Within PBEsol, Zr3NbN4 (Pm-3m, cubic) is found to have a density of 7.657 g/cm³, a mean distance to the nearest neighbour of 2.254 Å, a lattice constant a of 4.509 Å and a mean distance from the Zr site to its 6 nearest neighbours of 2.254 Å.